Calculated properties

Within r²SCAN with a full core hole, an O atom (neighbours Ga at 1.85 Å (which has 4 O), Zn at 1.94 Å (5 O), In at 2.13 Å (6 O)) in low-density amorphous InGaZnO4 (5.53 g/cm³) (sample 1, generated by quenching, no defect introduced, smeared by 1 eV, energy axis anchored to the peak position measured for ZnO) (remark: such values missed their lab check; a learned potential made the glass) is found to have an O K-edge onset energy (σ = 0.25 Mb) of 531.72 eV, a center of gravity of the O K-edge absorption from 528 to 548 eV of 538.33 eV, an O K-edge XAS peak position (1st of 2 peaks) of 534.6 eV and an energy position of oxygen K-edge XANES peak 2 of 2 of 537.8 eV.